Computed values

A neutral Sr vacancy in SrFe2P4 (I4/mmm) (28-atom cell, from the pure elements) was studied in DFT (LDA) (remark: doubtful: it includes the strain energy of another functional's geometry), where its energy of formation equals 3.8 eV.

Within DFT-PBEsol, neutral antisite gold on the calcium sublattice (next to 4 Au, 8 Ca and 1 Sr) in SrCa2Au (P4mm, #99) (supercell size: 32 atoms, reference: pure elements) (remark: doubtful: a reported test of magnetic order or of stability may not show what is said of it) is found to have an energy of formation of -0.1 eV.